Computed values

Crystal & Space group & Case & Theory & Remark & Formation energy [eV/atom] & experiment \\
\hline
SnVS₄ & P2₁/c, #14 & - & PBEsol & - & -0.51 & - \\
Al₂Ga₃As₃Sb₂ & Cm, #8 & - & HSE06 & - & -0.40 & - \\
Al₃GaAsSb₃ & P3m1, #156 & - & r2SCAN+SOC & doubtful: it includes the strain energy of another functional's geometry & -0.28 & - \\
W₂NbS₄Te₂ & Cm, #8 & 2D sheet, 1-layer & r2SCAN+rVV10 & - & -0.70 & - \\
IrNaRb₂Br₆ & P3̄m1, #164 & - & r2SCAN+SOC & - & -1.44 & - \\
scandium(III) telluride & R3̄c, #167 & - & PBEsol & - & -1.19 & - \\
Zr2SSeTe2 & Pm & - & r2SCAN+D3(BJ) & - & -1.39 & - \\
HfFe₂PbO₆ & Amm2, #38 & - & PBEsol & not the ground state & -1.71 & - \\
Y3Pd2Cd4 & C2/m & - & PET-OMAD-S (machine-learned potential) & doubtful: it relaxed to a cell whose proportions differ from the given one's by over 8% & -0.54 & - \\
beta-zirconium monosilicide & Cmcm, #63 & - & HSE06 & doubtful: it includes the strain energy of another functional's geometry & -1.03 & ZrSi (orthorhombic): formation enthalpy -35.4 kcal/mol, or -0.768 eV/atom \\
Pt₂TaMg & P4/mmm, #123 & - & HSE06 & doubtful: it includes the strain energy of another functional's geometry & -0.86 & - \\
Zr₅Te₆ & P3̄m1, #164 & - & HSE06 & - & -1.06 & - \\
Ba2CaIn2Sb4 & C2/m & - & rev-vdW-DF2 & doubtful: it includes the strain energy of another functional's geometry & -0.74 & - \\
Sn₆In₂Cd & Immm, #71 & - & PBEsol & - & 0.02 & - \\
Zr2TiVTe8 & C2/m & - & r2SCAN+D3(BJ) & - & -0.83 & - \\
ordered W₀.₈Mo₀.₂Si₂ & C2/m, #12 & - & HSE06 & doubtful: it includes the strain energy of another functional's geometry & -0.41 & - \\